DFT results

| Formula | Symmetry | Theory | Result |
|---|---|---|---|
| CaZn5O6 | P31m | MACE-MPA-0 (machine-learned potential) | lowest zone-centre optic mode frequency (negative when imaginary) 91.70 cm⁻¹ |
| Sn2BiKO6 | Pmm2 | DFT (PBE) | calculated direct gap Eg,dir 1.776 eV |